Simulation summary

crystal & system & functional & remark & standard Gibbs energy change (ΔG°, 25 °C) [kJ/mol] \\
\hline
aqueous conversion of [MnCl2(H2O)4] (octahedral, sextet) to [MnCl2(H2O)3] (trigonal bipyramidal, sextet) & mass-balanced with liquid-phase water & PBE0-D3(BJ)/SMD//B3LYP-D4 with no outer waters & not checked against measurements & -3.5 \\
aqueous conversion of [SiO(C2H5O2)(OH)2]⁻ (tetrahedral, singlet, ligand bound by 1 alcohol O, protonated at alcohol O) to [Si(C2H4O2)(OH)3]⁻ (trigonal bipyramidal, singlet, ligand bound by 2 alcohol O) & balanced by liquid water; ligand, in any protonation state: ethylene glycol & ωB97M-V/SMD//B3LYP-D4 with 12 explicit outer waters and a learned potential's vibrations & not checked against measurements; unsure by about 10 kJ/mol & 12.0 \\
aqueous conversion of [HfCl(OH)3(H2O)2] (distorted octahedral, singlet) to [HfCl(OH)3(H2O)3] (capped octahedral, singlet) & mass-balanced with liquid-phase water & r2SCAN-D4/SMD//B3LYP-D4 with no outer waters & not checked against measurements & 23.1 \\
aqueous conversion of [Mo(OH)5(H2O)]⁻ (distorted octahedral, triplet) to [MoO(OH)3(H2O)]⁻ (trigonal bipyramidal, singlet) & mass-balanced with liquid-phase water & PBE0-D3(BJ)/SMD//B3LYP-D4 with no outer waters & not checked against measurements & 14.5 \\
aqueous conversion of [Cu(C3H10N2)(H2O)3]²⁺ (square pyramidal, doublet, ligand bound by 2 amine N) to [Cu(C3H10N2)(H2O)2]²⁺ (square planar, doublet, ligand bound by 2 amine N) & balanced by liquid water; ligand, in any protonation state: 1,3-diaminopropane & ωB97M-V/SMD//B3LYP-D4 with no outer waters & not checked against measurements; a structure keeps a stray imaginary mode & 12.3 \\
aqueous conversion of [Zn(SO4)(H2O)5] (octahedral, singlet, ligand bound by 1 sulfuryl O) to [Zn(SO4)(H2O)4] (trigonal bipyramidal, singlet, ligand bound by 1 sulfuryl O) & balanced by liquid water; ligand, in any protonation state: sulfate & r2SCAN-D4/SMD//B3LYP-D4 with no outer waters & not checked against measurements & 10.9 \\
the aqueous conversion of [VO(OH)3] (tetrahedral, singlet) to [VO(OH)3(H2O)] (trigonal bipyramidal, singlet) & balanced by liquid water & r2SCAN-D4/SMD//B3LYP-D4 with no outer waters & not checked against measurements & 14.8 \\
the aqueous conversion of [Y(OH)2(H2O)5]⁺ (capped octahedral, singlet) to [Y(OH)2(H2O)4]⁺ (octahedral, singlet) & balanced by liquid water & ωB97M-V/SMD//B3LYP-D4 with no outer waters & not checked against measurements & 2.5 \\
aqueous conversion of [Ce(C10H12N2O8)(H2O)2]⁻ (distorted dodecahedral, doublet, ligand bound by 2 amine N and 4 carboxyl O) to [Ce(C10H12N2O8)]⁻ (octahedral, doublet, ligand bound by 2 amine N and 4 carboxyl O) & balanced by liquid water; ligand, in any protonation state: ethylenediaminetetraacetate & LC-ωPBE-D3(BJ)/SMD//B3LYP-D4 with no outer waters & not checked against measurements & 3.9 \\
aqueous conversion of [In(C2H8N2)2(H2O)2]³⁺ (octahedral, singlet, ligand bound by 4 amine N) to [In(C2H8N2)(C2H9N2)(OH)(H2O)2]³⁺ (octahedral, singlet, ligand bound by 3 amine N, protonated at amine N) & balanced by liquid water; ligand, in any protonation state: ethylenediamine & ωB97M-V/SMD//B3LYP-D4 with 12 explicit outer waters and a learned potential's vibrations & not checked against measurements; unsure by about 10 kJ/mol & 11.0 \\
aqueous conversion of [TaO(C3H2O4)(OH)2(H2O)]⁻ (distorted octahedral, singlet, ligand bound by 2 carboxyl O) to [TaO(C3H2O4)(OH)2]⁻ (square pyramidal, singlet, ligand bound by 2 carboxyl O) & balanced by liquid water; ligand, in any protonation state: malonate & LC-ωPBE-D3(BJ)/SMD//B3LYP-D4 with no outer waters & not checked against measurements & 9.4 \\
aqueous conversion of [Cu(OH)(H2O)5]²⁺ (octahedral, triplet) to [Cu(OH)(H2O)5]²⁺ (octahedral, singlet) & - & PBE0-D3(BJ)/SMD//B3LYP-D4 with no outer waters & not checked against measurements; a ligand is largely a radical, so the oxidation state is only formal & 59.2 \\
aqueous conversion of [Y(C3H2O4)(H2O)5]⁺ (capped trigonal prismatic, singlet, ligand bound by 2 carboxyl O) to [Y(C3H2O4)(H2O)7]⁺ (square antiprismatic, singlet, ligand bound by 1 carboxyl O) & balanced by liquid water; ligand, in any protonation state: malonate & ωB97M-V/SMD//B3LYP-D4 with no outer waters & not checked against measurements & 14.0 \\
aqueous conversion of [Ru(C2H6O2)(H2O)4]³⁺ (octahedral, doublet, ligand bound by 2 alcohol OH, protonated at coordinated alcohol O ×2) to [Ru(C2H6O2)(H2O)5]³⁺ (octahedral, doublet, ligand bound by 1 alcohol OH, protonated at alcohol O and coordinated alcohol O) & balanced by liquid water; ligand, in any protonation state: ethylene glycol & LC-ωPBE-D3(BJ)/SMD//B3LYP-D4 with no outer waters & not checked against measurements & 2.4 \\
aqueous conversion of [CeCl2(OH)(H2O)5] (dodecahedral, doublet) to [CeCl2(OH)(H2O)4] (pentagonal bipyramidal, doublet) & mass-balanced with liquid-phase water & LC-ωPBE-D3(BJ)/SMD//B3LYP-D4 with no outer waters & not checked against measurements & -2.3 \\
aqueous conversion of C8H5O4⁻ (singlet, protonated at carboxyl O) to C8H5O4⁻ (singlet, closed by a hydrogen bond from an acidic OH to another of its oxygens, protonated at carboxyl O) & ligand, in any protonation state: phthalate & PBE0-D3(BJ)/SMD//B3LYP-D4 with no outer waters & not checked against measurements & -28.4 \\